[harmonic transition-state theory on optB88-vdW//rev-vdW-DF2] reaction Ir(C2H4)2(Cp)* + O* → Ir(cyclo[CCHCHCHCH])(C2H4)2* + OH* on Ir(100) (remark: the same calculation in rev-vdW-DF2 missed its lab check on barriers; a lower minimum lies just before the saddle; DFT didn't follow the whole path): log10 of the forward reaction rate per site in s⁻¹ at unit coverages and 200 °C = 11.2, log10 of the forward reaction rate per site in s⁻¹ at unit coverages and 300 °C = 11.4, log10 of the forward reaction rate per site in s⁻¹ at unit coverages and 400 °C = 11.5
[harmonic transition-state theory on RPBE//rev-vdW-DF2] the reaction AlH2F* → AlH2* + F* on Al/Ru-terminated RuAl(110): lg(k_fwd/s⁻¹) at 200 °C = -5.2, lg(k_fwd/s⁻¹) at 300 °C = -1.9, lg(k_fwd/s⁻¹) at 400 °C = 0.3, common logarithm of the rate constant of the back reaction in s⁻¹ per site, at 300 °C and unit coverages = 13.1, log₁₀ of the surface reaction probability per collision from the gas phase at 300 °C = 0.0
[harmonic transition-state theory on rev-vdW-DF2] the reaction CH3* → CH2* + H* on Si-terminated MnP-type RhSi(011) (axes b < a < c) precovered with 8.8 CH3 per nm², 1.58 nm² cell (remark: this method missed its lab check on clean surfaces' barriers; the layer rearranges into a lower form than its reference; the layer has a lower arrangement that the search missed; counts from the reactant's rearranged layer; the search may have missed a lower arrangement of the layer): lg(k_fwd/s⁻¹) at 200 °C = 6.0, lg(k_fwd/s⁻¹) at 300 °C = 7.2, lg(k_fwd/s⁻¹) at 400 °C = 8.1
[harmonic transition-state theory on rev-vdW-DF2] reaction Ni(CH3CH(CH2)CH3)(tmeda)Cl* → Ni(CH3C(CH2)CH3)(tmeda)Cl* + H* on Al-terminated Ni2Al3(10-11), tmeda: tetramethylethylenediamine (remark: this method missed its lab check on barriers; further bonds break past the saddle): lg(k_fwd/s⁻¹) at 200 °C = 5.6, lg(k_fwd/s⁻¹) at 300 °C = 6.9, lg(k_fwd/s⁻¹) at 400 °C = 7.9
[harmonic transition-state theory on optB88-vdW//rev-vdW-DF2] breakdown of CCHCCCHCHCC already adsorbed on rhodium (100) into CCCHCHCC* and CHC* (remark: the same calculation in rev-vdW-DF2 missed its lab check on barriers; the barrier may be too low, as DFT didn't follow the whole path): lg(k_fwd/s⁻¹) at 200 °C = 2.3, lg(k_fwd/s⁻¹) at 300 °C = 4.3, lg(k_fwd/s⁻¹) at 400 °C = 5.7, common logarithm of the rate constant of the back reaction in s⁻¹ per site, at 300 °C and unit coverages = 0.6
[harmonic transition-state theory on rev-vdW-DF2] N2H4* → NH2NH* + H* step on the (0001) facet of Ru precovered with 2.0 TMM per nm², 1.02 nm² cell, tmm: trimethylenemethane (remark: this method missed its lab check on clean surfaces' barriers): lg(k_fwd/s⁻¹) at 200 °C = 7.7, lg(k_fwd/s⁻¹) at 300 °C = 8.7, lg(k_fwd/s⁻¹) at 400 °C = 9.4, common logarithm of the rate constant of the back reaction in s⁻¹ per site, at 300 °C and unit coverages = 0.1
[harmonic transition-state theory on optB88-vdW//rev-vdW-DF2] surface reaction MoO2(ad) → MoO(ad) + O(ad) on the Si termination of tetragonal MoSi2(112) in the presence of preadsorbed Si (16.9 atoms per nm²), 1.24 nm² cell (remark: the same calculation in rev-vdW-DF2 missed its lab check on clean surfaces' barriers; the surface itself rearranges; the layer rearranges into a lower form than its reference; the layer has a lower arrangement that the search missed; the barrier may be far too high, as the path may not begin at the reactant's lowest pose; the saddle has no imaginary mode on a rigid slab; counts from the reactant's rearranged layer): lg(k_fwd/s⁻¹) at 200 °C = 9.1, lg(k_fwd/s⁻¹) at 300 °C = 9.8, lg(k_fwd/s⁻¹) at 400 °C = 10.2, common logarithm of the rate constant of the back reaction in s⁻¹ per site, at 300 °C and unit coverages = 9.8
[harmonic transition-state theory on r2SCAN+rVV10//rev-vdW-DF2] elementary step Mo(CO)6* + * → Mo(CO)5* + CO* on Si-terminated Mo5Si3(110) (remark: the same calculation in rev-vdW-DF2 missed its lab check on barriers): lg(k_fwd/s⁻¹) at 200 °C = 6.0, lg(k_fwd/s⁻¹) at 300 °C = 7.0, lg(k_fwd/s⁻¹) at 400 °C = 7.7, log₁₀ of the surface reaction probability per collision from the gas phase at 300 °C = -6.0
[harmonic transition-state theory on rev-vdW-DF2] the reaction CH2CHCH2* → CH2CHCH* + H* on Al/Cu-terminated θ-CuAl2(101) (remark: this method missed its lab check on barriers; the surface itself rearranges): lg(k_fwd/s⁻¹) at 200 °C = 1.2, lg(k_fwd/s⁻¹) at 300 °C = 3.2, lg(k_fwd/s⁻¹) at 400 °C = 4.6
[harmonic transition-state theory on rev-vdW-DF2] the reaction SiCl2CH2CHCH2* → CH2CHCH2* + SiCl2* on Co/Si-terminated CoSi2(110) (remark: this method missed its lab check on barriers): lg(k_fwd/s⁻¹) at 200 °C = 0.9, lg(k_fwd/s⁻¹) at 300 °C = 3.0, lg(k_fwd/s⁻¹) at 400 °C = 4.5, common logarithm of the rate constant of the back reaction in s⁻¹ per site, at 300 °C and unit coverages = 7.5
[harmonic transition-state theory on optB88-vdW//rev-vdW-DF2] the reaction SiH3CH3* → CH3* + SiH3* on Si-terminated TaSi2(10-12) precovered with 17.7 Ta per nm², 1.53 nm² cell (remark: the same calculation in rev-vdW-DF2 missed its lab check on clean surfaces' barriers; it may split as it lands; the layer has a lower arrangement that the search missed; the barrier may be too high, as the path starts above the reactants' lowest state): lg(k_fwd/s⁻¹) at 200 °C = 5.5, lg(k_fwd/s⁻¹) at 300 °C = 6.8, lg(k_fwd/s⁻¹) at 400 °C = 7.8
[harmonic transition-state theory on optB88-vdW//rev-vdW-DF2] H2* → 2 H* on Si-terminated NiSi2(111) with 15.6 Si atoms per nm² preadsorbed, 1.15 nm² cell (remark: the same calculation in rev-vdW-DF2 missed its lab check on clean surfaces' barriers): lg(k_fwd/s⁻¹) at 200 °C = -0.6, lg(k_fwd/s⁻¹) at 300 °C = 1.0, lg(k_fwd/s⁻¹) at 400 °C = 2.2, common logarithm of the rate constant of the back reaction in s⁻¹ per site, at 300 °C and unit coverages = 2.6, log₁₀ of the surface reaction probability per collision from the gas phase at 300 °C = -9.8
[harmonic transition-state theory on RPBE//rev-vdW-DF2] SiH3SiHSiH3* → SiH3SiH* + SiH3* step on the ScSi(010) slab with Sc and Si in its terminating layer (bulk axis order c < a < b): lg(k_fwd/s⁻¹) at 200 °C = 7.9, lg(k_fwd/s⁻¹) at 300 °C = 8.6, lg(k_fwd/s⁻¹) at 400 °C = 9.1, common logarithm of the rate constant of the back reaction in s⁻¹ per site, at 300 °C and unit coverages = 3.9
[harmonic transition-state theory on optB88-vdW//rev-vdW-DF2] dissociation of adsorbed Al(C2H5)3 into adsorbed Al(C2H5)2 and C2H5 on the Al/Rh-terminated RhAl(110) surface bearing 3.0 CH2CHCH2 per nm², 1.01 nm² cell (remark: the same calculation in rev-vdW-DF2 missed its lab check on clean surfaces' barriers; it may split as it lands; the barrier may be too high, as the path starts above the reactants' lowest state; no saddle was found on the path; may be too fast, as any rise to the separated fragments isn't counted): lg(k_fwd/s⁻¹) at 200 °C = 6.3, lg(k_fwd/s⁻¹) at 300 °C = 7.4, lg(k_fwd/s⁻¹) at 400 °C = 8.2
[harmonic transition-state theory on r2SCAN+rVV10//rev-vdW-DF2] breakdown of Si(CH3)3(OH) already adsorbed on tungsten (110) into Si(CH3)2(OH)* and CH3* (remark: the same calculation in rev-vdW-DF2 missed its lab check on barriers): lg(k_fwd/s⁻¹) at 200 °C = 3.8, lg(k_fwd/s⁻¹) at 300 °C = 5.1, lg(k_fwd/s⁻¹) at 400 °C = 6.1, common logarithm of the rate constant of the back reaction in s⁻¹ per site, at 300 °C and unit coverages = -5.1, log₁₀ of the surface reaction probability per collision from the gas phase at 300 °C = -1.4
[harmonic transition-state theory on RPBE//rev-vdW-DF2] surface reaction Ni(CH2CHCH2)2(ads) → Ni(CH2CHCH2)(CH2CHCH)(ads) + H(ads) on Al/Ni-terminated NiAl(110) initially covered with CH2CHCH2 at 2.1 per nm², 0.94 nm² cell (remark: may be too fast, as any rise to the separated fragments isn't counted; the reactant is unbound in this method, so this means little): lg(k_fwd/s⁻¹) at 200 °C = 11.1, lg(k_fwd/s⁻¹) at 300 °C = 11.6, lg(k_fwd/s⁻¹) at 400 °C = 12.0
[harmonic transition-state theory on optB88-vdW//rev-vdW-DF2] the reaction CH2N* → HCN* + H* on Al-terminated D023-ZrAl3(110) (remark: the same calculation in rev-vdW-DF2 missed its lab check on barriers): lg(k_fwd/s⁻¹) at 200 °C = 1.2, lg(k_fwd/s⁻¹) at 300 °C = 3.2, lg(k_fwd/s⁻¹) at 400 °C = 4.7, common logarithm of the rate constant of the back reaction in s⁻¹ per site, at 300 °C and unit coverages = 7.6
[harmonic transition-state theory on optB88-vdW//rev-vdW-DF2] the reaction N(CH3)2* → CH3NCH2* + H* on Si-terminated Mo3Si(110) precovered with 14.8 N per nm², 1.35 nm² cell (remark: the same calculation in rev-vdW-DF2 missed its lab check on clean surfaces' barriers; the surface itself rearranges; the layer rearranges into a lower form than its reference; the layer has a lower arrangement that the search missed; counts from the reactant's rearranged layer; may include a further rebuilding of the surface): lg(k_fwd/s⁻¹) at 200 °C = 1.4, lg(k_fwd/s⁻¹) at 300 °C = 3.3, lg(k_fwd/s⁻¹) at 400 °C = 4.7
[harmonic transition-state theory on optB88-vdW//rev-vdW-DF2] reaction NO* → N* + O* on Si-terminated HfSi(210) (axes b < c < a) (remark: the same calculation in rev-vdW-DF2 missed its lab check on barriers): lg(k_fwd/s⁻¹) at 200 °C = 8.9, lg(k_fwd/s⁻¹) at 300 °C = 9.7, lg(k_fwd/s⁻¹) at 400 °C = 10.3, common logarithm of the rate constant of the back reaction in s⁻¹ per site, at 300 °C and unit coverages = -18.2
[harmonic transition-state theory on optB88-vdW//rev-vdW-DF2] SiHCl3* → SiHCl2* + Cl* step on Si-terminated NbSi2(10-12) at a CH3O precoverage of 3.9 nm⁻², 1.53 nm² cell (remark: the same calculation in rev-vdW-DF2 missed its lab check on clean surfaces' barriers; it may split as it lands; the path may rise further; only an estimate, as no saddle converged; may be too fast, as any rise to the separated fragments isn't counted): lg(k_fwd/s⁻¹) at 200 °C = 7.7, lg(k_fwd/s⁻¹) at 300 °C = 8.5, lg(k_fwd/s⁻¹) at 400 °C = 9.0
[harmonic transition-state theory on rev-vdW-DF2] breakdown of Al(CH3)2 already adsorbed on cobalt (0001) into Al(CH3)* and CH3* (remark: this method missed its lab check on barriers): lg(k_fwd/s⁻¹) at 200 °C = 12.0, lg(k_fwd/s⁻¹) at 300 °C = 12.1, lg(k_fwd/s⁻¹) at 400 °C = 12.1, common logarithm of the rate constant of the back reaction in s⁻¹ per site, at 300 °C and unit coverages = 7.5
[harmonic transition-state theory on rev-vdW-DF2] elementary step CH3NH* + * → CH3N* + H* on Pt(111) (remark: this method missed its lab check on barriers): lg(k_fwd/s⁻¹) at 200 °C = 3.4, lg(k_fwd/s⁻¹) at 300 °C = 5.2, lg(k_fwd/s⁻¹) at 400 °C = 6.4, common logarithm of the rate constant of the back reaction in s⁻¹ per site, at 300 °C and unit coverages = 1.1
[harmonic transition-state theory on RPBE//rev-vdW-DF2] conversion of adsorbed Hf(NH2)F3 to adsorbed Hf(HF)(NH)F2 on the Hf/N-terminated HfN(100) surface (remark: probably too high; no saddle, and the path may rise further): lg(k_fwd/s⁻¹) at 200 °C = -15.6, lg(k_fwd/s⁻¹) at 300 °C = -10.2, lg(k_fwd/s⁻¹) at 400 °C = -6.5, 300 °C reverse rate constant, log10(k/s⁻¹) = 10.7
[harmonic transition-state theory on rev-vdW-DF2] reaction Cu(P(CH3)3)(Cp)* + O* → Cu(cyclo[CCHCHCHCH])(P(CH3)3)* + OH* on Cu(111) (remark: this method missed its lab check on barriers): log10 of the forward reaction rate per site in s⁻¹ at unit coverages and 200 °C = 5.7, log10 of the forward reaction rate per site in s⁻¹ at unit coverages and 300 °C = 6.9, log10 of the forward reaction rate per site in s⁻¹ at unit coverages and 400 °C = 7.8